Computed values

low-density amorphous InGaZnO$_{4}$ (5.24 g/cm³), O atom (neighbours Zn at 1.91 Å (which has 4 O), Zn at 1.97 Å (4 O), In at 2.11 Å (6 O)), defect-free, quenched sample 3, 1 eV broadening, energy scale calibrated to ZnO's measured peak
functional: LAK with a full core hole on r2SCAN geometries
remark: not checked against measurements; a learned potential made the glass
peak cross-section of the O K-edge absorption (1st of 3 peaks): 0.87 Mb
peak cross-section of the O K-edge absorption (2nd of 3 peaks): 0.79 Mb
peak cross-section of the O K-edge absorption (3rd of 3 peaks): 0.37 Mb